First-principles data

* NiPtMo(100) surface in Imm2, t_film = 4.0 Å: DFT-LDA (remark: doubtful: it includes the strain energy of another functional's geometry) surface energy 3.1 J m⁻²
* yttrium chromite(100) surface in Pnma, t_film = 11.2 Å: r²SCAN (remark: not the ground state; doubtful: it includes the strain energy of another functional's geometry) surface energy 1.7 J m⁻²
* SrSbBr(100) surface in Fdd2, t_film = 6.2 Å: GGA-PBEsol (remark: doubtful: the cells may differ in a second way, such as a distortion that only some of them made, so their differences needn't come from the stated change) electron affinity (EA) 3.8 eV
* AlBNSb(11-20) surface in R3m, t_film = 5.1 Å: DFT-LDA (remark: doubtful: it includes the strain energy of another functional's geometry) surface energy 0.8 J m⁻²
* WTaN2 in Imm2: GGA-PBE a-axis lattice constant 2.924 Å, unit-cell edge length b 5.777 Å, cell length c 5.041 Å, ρ_calc 15.32 g/cm^3, mean nearest-neighbour distance 2.207 Å, shortest interatomic distance 2.204 Å
* Al in I4/mmm, Ag substituting for Al, 1 in 36: GGA-PBE substitution energy E_sub 0.1 eV
* HgZnTe2(11-20) surface in R3m, t_film = 6.8 Å: r2SCAN+rVV10 valence band maximum below the vacuum level 5.3 eV
* zirconium(IV) nitride in I41/amd, neutral copper interstitial (Cu(i)), in the nitrogen-rich limit, using a cell of 28 atoms: PET-OMat-S (machine-learned potential) formation enthalpy 2.3 eV